First-principles data

When a Ga atom (bonded to 6 O; 3.92 Å from the defect) at interstitial H (charge +1; as a hydroxyl; nearest metals Ga at 2.3 Å, In at 2.6 Å, Ga at 2.6 Å, Zn at 2.7 Å and Ga at 2.9 Å) in amorphous InGaZnO4 is calculated with LAK on r2SCAN geometries (remark: such values missed their lab check; a learned potential made the glass), the ⁷¹Ga C_Q is -6.9 MHz.